Relaxed structures from a DFT study of Co on C's site at the 90° Shockley partial in C (Fd-3m)

They can include metastable forms and reference structures, such as a clean host or a free molecule. Learned potentials proposed many of the starting structures, and made any amorphous part.

The defect in the dipole's cell (C575Co, charge -3), relaxed in r2SCAN:
576
Lattice="12.3639 -12.4029 0.0097 13.8274 12.4029 -0.0127 0 0 10.0687" pbc="T T T"
C 12.925 -10.568 0.025
C 14.335 -10.034 0.022
C 9.899 -8.536 0.014
C 14.276 -8.49 0.014
C 11.354 -7.998 0.014
C 15.7 -7.955 0.008
C 6.914 -6.471 0.009
C 11.335 -6.444 0.01
C 15.691 -6.428 0.004
C 12.797 -5.925 0.009
C 12.82 -4.379 0.006
C 14.289 -3.867 0.003
C 18.604 -3.91 0.007
C 5.401 -3.849 0.003
C 9.895 -3.845 0.005
C 18.654 -2.38 0.017
C 22.847 -2.439 0.014
C 9.959 -2.29 0.007
C 14.36 -2.325 0.001
C 2.363 -1.813 0.022
C 11.477 -1.79 0.006
C 24.104 -0.293 0.019
C 2.201 -0.244 0.043
C 11.627 -0.244 0.016
C 22.638 0.16 -0.001
C 0.72 0.264 0.033
C 4.98 0.319 0.049
C 13.111 0.261 0.003
C 22.336 1.728 0.01
C 13.25 1.807 0.004
C 4.832 1.896 0.008
C 8.996 1.929 0.016
C 19.221 2.239 0.005
C 14.739 2.316 0
C 23.789 2.313 0.009
C 10.429 2.376 0.004
C 19.244 3.819 0.01
C 10.485 3.9 0.001
C 14.812 3.861 0.001
C 20.743 4.338 0.001
C 11.933 4.393 0.001
C 16.296 4.369 0
C 11.957 5.923 0.002
C 16.315 5.924 0
C 9.082 6.44 -0.002
C 13.402 6.439 0.001
C 17.786 6.445 -0.001
C 9.081 7.952 0.006
C 13.387 7.979 0.003
C 17.766 8.01 -0.003
C 10.514 8.453 0.002
C 14.824 8.505 0.003
C 14.762 10.052 0.006
C 11.87 10.536 0.008
C 20.092 -1.917 0.103
C 8.774 0.447 0.173
C 20.43 -0.444 0.552
C 7.272 0.459 0.842
C 6.945 1.946 1.137
C 17.842 -6.435 1.248
C 7.66 -3.817 1.234
C 7.674 -2.235 1.204
C 9.263 -1.742 1.249
C 21.908 -0.455 1.161
C 18.061 -0.313 1.227
C 8.326 2.476 1.245
C 5.48 4.463 1.227
C 10.743 -10.594 1.279
C 12.169 -10.054 1.279
C 12.102 -8.508 1.273
C 16.424 -8.466 1.261
C 9.137 -8.037 1.27
C 13.54 -7.981 1.271
C 9.123 -6.457 1.265
C 13.523 -6.439 1.267
C 19.286 -5.953 1.256
C 6.175 -5.941 1.267
C 10.598 -5.93 1.268
C 14.97 -5.921 1.263
C 19.295 -4.454 1.263
C 10.616 -4.369 1.266
C 14.994 -4.387 1.261
C 6.168 -4.35 1.259
C 20.73 -3.976 1.295
C 12.102 -3.861 1.266
C 16.445 -3.887 1.257
C 20.732 -2.487 1.323
C 16.505 -2.35 1.254
C 3.131 -2.32 1.279
C 12.171 -2.314 1.267
C 22.131 -1.958 1.275
C 17.951 -1.873 1.255
C 4.59 -1.76 1.286
C 13.661 -1.806 1.262
C 13.785 -0.26 1.262
C 4.437 -0.197 1.348
C 9.515 -0.191 1.311
C 15.268 0.244 1.25
C 24.753 0.239 1.275
C 2.893 0.294 1.312
C 10.971 0.281 1.283
C 19.873 1.696 1.308
C 11.1 1.83 1.267
C 15.433 1.79 1.258
C 2.711 1.857 1.274
C 21.517 2.195 1.266
C 12.563 2.329 1.264
C 16.959 2.288 1.257
C 4.099 2.406 1.261
C 17.019 3.844 1.26
C 21.482 3.803 1.258
C 12.635 3.87 1.261
C 8.346 3.961 1.253
C 9.785 4.425 1.256
C 14.1 4.381 1.26
C 18.517 4.35 1.266
C 9.801 5.935 1.259
C 14.124 5.925 1.26
C 18.526 5.928 1.261
C 11.24 6.436 1.262
C 15.584 6.444 1.259
C 11.229 7.959 1.264
C 15.566 7.996 1.261
C 12.653 8.489 1.263
C 17.021 8.529 1.259
C 12.598 10.03 1.265
C 14.008 10.566 1.266
C 13.862 12.138 1.273
C 19.511 0.151 1.456
C 7.37 -0.158 2.317
C 6.204 2.472 2.434
C 12.92 -10.57 2.54
C 14.332 -10.035 2.539
C 9.898 -8.536 2.529
C 14.273 -8.494 2.53
C 11.353 -8 2.53
C 15.697 -7.966 2.524
C 6.914 -6.469 2.524
C 11.334 -6.446 2.527
C 15.685 -6.44 2.521
C 8.387 -5.93 2.52
C 12.795 -5.927 2.525
C 17.122 -5.936 2.512
C 12.818 -4.381 2.524
C 17.136 -4.425 2.515
C 8.394 -4.343 2.511
C 18.575 -3.96 2.513
C 14.284 -3.871 2.52
C 5.432 -3.819 2.523
C 9.89 -3.839 2.525
C 18.59 -2.474 2.516
C 22.828 -2.412 2.538
C 9.943 -2.28 2.53
C 14.353 -2.329 2.518
C 5.391 -2.22 2.516
C 2.353 -1.815 2.535
C 11.47 -1.787 2.532
C 15.815 -1.83 2.513
C 7.02 -1.699 2.451
C 15.933 -0.279 2.506
C 24.043 -0.294 2.511
C 2.188 -0.245 2.549
C 11.618 -0.243 2.548
C 17.387 0.186 2.478
C 22.524 0.184 2.485
C 0.707 0.263 2.539
C 13.11 0.261 2.533
C 17.642 1.742 2.531
C 22.335 1.747 2.508
C 13.251 1.807 2.524
C 4.807 1.944 2.527
C 8.965 1.878 2.515
C 14.738 2.316 2.518
C 23.789 2.313 2.517
C 10.415 2.352 2.522
C 19.249 3.82 2.537
C 10.477 3.888 2.517
C 14.812 3.862 2.518
C 6.201 3.968 2.469
C 20.747 4.341 2.52
C 11.929 4.387 2.519
C 16.298 4.371 2.517
C 7.631 4.454 2.503
C 11.954 5.92 2.519
C 16.317 5.929 2.517
C 7.639 5.952 2.511
C 9.085 6.431 2.52
C 13.399 6.438 2.519
C 17.792 6.456 2.517
C 9.082 7.932 2.53
C 13.383 7.98 2.52
C 17.777 8.029 2.515
C 10.504 8.462 2.527
C 14.82 8.505 2.519
C 14.755 10.052 2.521
C 11.853 10.543 2.521
C 19.973 -1.951 2.592
C 8.822 0.317 2.553
C 19.235 2.244 2.554
C 5.03 0.447 2.7
C 19.624 -0.445 2.816
C 6.52 0.454 3.376
C 18.143 -0.446 3.624
C 6.848 1.934 3.67
C 5.482 4.457 3.749
C 10.726 -10.597 3.797
C 12.161 -10.059 3.796
C 12.098 -8.511 3.791
C 16.42 -8.463 3.788
C 9.149 -8.019 3.788
C 13.537 -7.985 3.789
C 9.131 -6.45 3.782
C 13.52 -6.443 3.785
C 17.841 -6.438 3.769
C 19.284 -5.95 3.777
C 6.175 -5.942 3.783
C 10.601 -5.927 3.784
C 14.965 -5.927 3.781
C 19.288 -4.451 3.781
C 6.168 -4.353 3.778
C 10.619 -4.368 3.783
C 14.988 -4.395 3.78
C 20.725 -3.967 3.789
C 12.104 -3.861 3.783
C 16.434 -3.902 3.775
C 7.657 -3.818 3.769
C 20.704 -2.463 3.799
C 16.489 -2.374 3.772
C 3.121 -2.328 3.785
C 12.176 -2.315 3.785
C 7.666 -2.231 3.752
C 17.923 -1.933 3.757
C 22.078 -1.891 3.784
C 4.558 -1.761 3.781
C 13.666 -1.806 3.781
C 9.224 -1.742 3.809
C 13.798 -0.26 3.785
C 21.917 -0.321 3.766
C 4.288 -0.19 3.844
C 15.28 0.245 3.773
C 20.448 0.166 3.828
C 24.707 0.241 3.789
C 2.842 0.288 3.813
C 10.922 0.288 3.819
C 20.104 1.723 3.802
C 11.091 1.831 3.787
C 15.433 1.791 3.777
C 2.705 1.86 3.791
C 12.561 2.327 3.781
C 16.95 2.289 3.773
C 21.567 2.277 3.785
C 4.098 2.421 3.788
C 8.29 2.394 3.757
C 17.018 3.846 3.775
C 21.514 3.837 3.778
C 8.328 3.923 3.763
C 12.634 3.869 3.778
C 9.777 4.403 3.772
C 14.1 4.379 3.777
C 18.516 4.357 3.779
C 9.797 5.917 3.774
C 14.124 5.924 3.776
C 18.525 5.931 3.775
C 11.237 6.43 3.776
C 15.583 6.442 3.776
C 11.226 7.957 3.778
C 15.564 7.994 3.775
C 12.65 8.491 3.778
C 17.016 8.526 3.774
C 12.592 10.037 3.78
C 14.004 10.568 3.781
C 13.849 12.136 3.784
C 9.369 -0.195 3.858
C 6.428 -0.177 4.831
C 14.273 -8.493 5.049
C 11.353 -7.999 5.05
C 15.696 -7.96 5.043
C 6.916 -6.468 5.044
C 11.335 -6.444 5.045
C 15.685 -6.436 5.04
C 8.39 -5.932 5.038
C 12.796 -5.926 5.044
C 17.123 -5.93 5.032
C 8.399 -4.353 5.028
C 12.82 -4.379 5.043
C 17.142 -4.417 5.035
C 14.288 -3.869 5.04
C 18.579 -3.941 5.04
C 5.401 -3.848 5.037
C 9.896 -3.845 5.04
C 18.616 -2.437 5.033
C 22.825 -2.408 5.042
C 5.343 -2.292 5.029
C 9.96 -2.29 5.043
C 14.36 -2.325 5.04
C 20.036 -1.944 5.036
C 11.479 -1.79 5.042
C 15.832 -1.826 5.032
C 6.797 -1.725 4.963
C 20.012 -0.492 5.001
C 15.988 -0.279 5.01
C 17.51 0.197 4.979
C 13.117 0.26 5.042
C 17.676 1.743 5.004
C 13.252 1.806 5.04
C 4.832 1.895 5.042
C 19.25 2.242 5.022
C 14.741 2.314 5.036
C 23.788 2.312 5.048
C 10.429 2.375 5.039
C 6.205 2.452 4.967
C 19.255 3.82 5.026
C 10.485 3.899 5.036
C 14.813 3.86 5.035
C 6.196 3.958 4.998
C 20.749 4.343 5.035
C 7.63 4.446 5.019
C 11.933 4.393 5.035
C 16.297 4.368 5.034
C 7.638 5.948 5.023
C 11.956 5.923 5.035
C 16.315 5.925 5.034
C 9.085 6.427 5.027
C 13.401 6.44 5.035
C 17.785 6.449 5.033
C 9.083 7.927 5.028
C 13.385 7.981 5.035
C 17.766 8.012 5.031
C 10.503 8.463 5.029
C 14.822 8.507 5.035
C 14.758 10.053 5.038
C 11.85 10.544 5.036
C 12.919 -10.57 5.058
C 14.331 -10.036 5.056
C 9.898 -8.535 5.051
C 2.361 -1.813 5.054
C 24.037 -0.293 5.062
C 2.196 -0.245 5.073
C 11.63 -0.245 5.053
C 22.517 0.182 5.083
C 0.708 0.264 5.061
C 4.98 0.318 5.083
C 22.334 1.746 5.06
C 8.996 1.929 5.051
C 8.774 0.446 5.208
C 7.272 0.459 5.877
C 7.674 -2.235 6.238
C 19.588 0.149 6.186
C 6.945 1.946 6.172
C 10.741 -10.594 6.316
C 12.168 -10.054 6.314
C 12.102 -8.507 6.309
C 16.424 -8.466 6.296
C 9.138 -8.036 6.308
C 13.54 -7.981 6.306
C 9.124 -6.457 6.301
C 13.524 -6.438 6.303
C 17.843 -6.433 6.285
C 6.176 -5.941 6.301
C 10.599 -5.93 6.304
C 14.972 -5.919 6.299
C 19.285 -5.95 6.294
C 10.617 -4.368 6.302
C 14.998 -4.383 6.299
C 19.296 -4.45 6.295
C 6.168 -4.349 6.293
C 20.738 -3.991 6.293
C 12.104 -3.86 6.302
C 16.452 -3.881 6.294
C 7.661 -3.816 6.268
C 20.75 -2.524 6.284
C 3.131 -2.319 6.312
C 12.175 -2.313 6.304
C 16.52 -2.341 6.293
C 22.132 -1.959 6.315
C 17.973 -1.858 6.286
C 4.59 -1.76 6.319
C 13.669 -1.804 6.3
C 9.263 -1.741 6.284
C 13.803 -0.26 6.297
C 18.116 -0.302 6.281
C 9.515 -0.191 6.346
C 15.303 0.246 6.288
C 24.746 0.24 6.304
C 2.892 0.294 6.343
C 10.972 0.281 6.318
C 19.899 1.693 6.281
C 11.1 1.831 6.302
C 15.446 1.788 6.29
C 2.711 1.857 6.307
C 21.519 2.195 6.304
C 12.564 2.329 6.299
C 16.972 2.281 6.285
C 4.098 2.406 6.295
C 8.325 2.476 6.281
C 17.025 3.84 6.287
C 21.485 3.804 6.299
C 12.635 3.87 6.295
C 8.346 3.961 6.288
C 9.785 4.425 6.292
C 14.101 4.38 6.294
C 18.52 4.35 6.29
C 5.48 4.463 6.264
C 9.801 5.934 6.293
C 14.125 5.925 6.293
C 18.527 5.928 6.288
C 11.24 6.436 6.291
C 15.585 6.443 6.292
C 11.229 7.959 6.292
C 15.566 7.996 6.294
C 12.652 8.49 6.293
C 17.02 8.53 6.293
C 12.596 10.031 6.294
C 14.006 10.566 6.294
C 13.857 12.138 6.295
C 21.905 -0.46 6.44
C 4.437 -0.197 6.38
C 20.419 -0.459 7.17
C 7.37 -0.158 7.351
C 17.134 -5.919 7.548
C 8.394 -4.344 7.546
C 18.605 -3.908 7.55
C 18.66 -2.379 7.54
C 20.101 -1.93 7.492
C 7.02 -1.699 7.486
C 8.965 1.879 7.549
C 6.204 2.473 7.469
C 19.247 3.818 7.549
C 6.202 3.97 7.504
C 16.3 4.368 7.549
C 7.632 4.458 7.539
C 16.319 5.927 7.549
C 7.64 5.959 7.547
C 17.793 6.452 7.549
C 17.777 8.027 7.548
C 12.923 -10.568 7.573
C 14.335 -10.032 7.573
C 9.9 -8.536 7.567
C 14.276 -8.49 7.565
C 11.354 -7.998 7.566
C 15.702 -7.96 7.559
C 6.914 -6.471 7.559
C 11.336 -6.444 7.562
C 15.693 -6.43 7.556
C 8.387 -5.93 7.555
C 12.798 -5.924 7.561
C 12.822 -4.378 7.559
C 17.158 -4.396 7.551
C 14.292 -3.866 7.557
C 5.432 -3.82 7.557
C 9.89 -3.839 7.56
C 22.851 -2.439 7.569
C 9.943 -2.28 7.565
C 14.366 -2.323 7.556
C 5.391 -2.22 7.55
C 2.354 -1.815 7.567
C 11.472 -1.786 7.566
C 15.842 -1.818 7.553
C 15.976 -0.271 7.55
C 24.104 -0.292 7.567
C 2.191 -0.244 7.578
C 11.622 -0.243 7.58
C 17.48 0.209 7.559
C 22.643 0.16 7.596
C 0.714 0.264 7.567
C 8.821 0.317 7.587
C 13.117 0.262 7.566
C 22.34 1.726 7.565
C 13.255 1.807 7.556
C 17.667 1.752 7.559
C 4.807 1.945 7.561
C 19.227 2.242 7.563
C 14.744 2.314 7.551
C 23.789 2.313 7.558
C 10.415 2.353 7.557
C 10.477 3.89 7.552
C 14.815 3.861 7.55
C 20.745 4.338 7.553
C 11.93 4.387 7.553
C 11.954 5.92 7.552
C 9.084 6.439 7.555
C 13.4 6.437 7.552
C 9.085 7.944 7.556
C 13.384 7.978 7.552
C 10.515 8.453 7.557
C 14.821 8.505 7.552
C 14.756 10.051 7.553
C 11.871 10.536 7.555
C 5.029 0.448 7.734
C 6.52 0.455 8.41
C 6.848 1.935 8.704
C 10.742 -10.596 8.833
C 12.169 -10.054 8.832
C 12.103 -8.507 8.826
C 16.424 -8.458 8.822
C 9.145 -8.022 8.823
C 13.541 -7.98 8.823
C 9.13 -6.451 8.816
C 13.525 -6.437 8.819
C 17.848 -6.427 8.803
C 6.174 -5.945 8.817
C 10.601 -5.926 8.819
C 14.973 -5.918 8.815
C 19.289 -5.934 8.811
C 6.168 -4.354 8.813
C 10.62 -4.368 8.817
C 15 -4.384 8.814
C 19.302 -4.422 8.815
C 12.105 -3.86 8.817
C 16.455 -3.879 8.81
C 20.733 -3.934 8.826
C 7.656 -3.818 8.803
C 20.753 -2.413 8.831
C 3.121 -2.329 8.819
C 12.178 -2.314 8.817
C 16.529 -2.348 8.809
C 7.666 -2.232 8.786
C 17.991 -1.851 8.809
C 22.152 -1.918 8.827
C 4.558 -1.762 8.815
C 13.669 -1.804 8.813
C 9.224 -1.742 8.843
C 22.047 -0.386 8.834
C 13.801 -0.258 8.815
C 18.161 -0.339 8.802
C 15.287 0.248 8.806
C 24.771 0.238 8.827
C 2.843 0.289 8.847
C 11.091 1.831 8.82
C 15.438 1.793 8.81
C 20.02 1.763 8.821
C 2.707 1.862 8.825
C 21.536 2.244 8.819
C 12.562 2.327 8.814
C 16.954 2.294 8.807
C 4.099 2.423 8.822
C 8.29 2.395 8.791
C 17.018 3.845 8.809
C 21.509 3.826 8.813
C 8.329 3.925 8.797
C 12.634 3.87 8.812
C 18.515 4.348 8.811
C 9.776 4.407 8.808
C 14.101 4.379 8.81
C 5.485 4.463 8.783
C 9.795 5.926 8.81
C 14.125 5.924 8.81
C 18.526 5.925 8.808
C 11.24 6.428 8.811
C 15.584 6.441 8.809
C 11.232 7.948 8.813
C 15.565 7.993 8.809
C 12.656 8.486 8.813
C 17.016 8.524 8.808
C 12.603 10.028 8.815
C 14.014 10.566 8.816
C 13.877 12.139 8.821
C 4.288 -0.19 8.878
C 9.369 -0.195 8.891
Co 20.167 -0.047 8.882
C 10.922 0.288 8.851
C 6.428 -0.177 9.865
C 6.796 -1.725 9.997
C 17.468 0.206 10.028
C 6.206 2.454 10
C 6.197 3.96 10.032
C 8.388 -5.933 10.071
C 17.133 -5.919 10.064
C 8.398 -4.353 10.062
C 17.156 -4.397 10.068
C 5.343 -2.292 10.063
C 15.833 -1.821 10.063
C 15.961 -0.274 10.06
C 17.66 1.753 10.056
C 7.631 4.449 10.051
C 7.639 5.954 10.056
